DFT results

| Crystal | Symmetry | Functional | Result |
|---|---|---|---|
| Cl8Ge2LaRb | P-1, no. 2 | r²SCAN+rVV10 | calculated band gap Eg 3.82 eV |
| TlDy2CuS4 | Cmcm | DFT-r2SCAN | VB1–VB2 splitting 0.00 eV |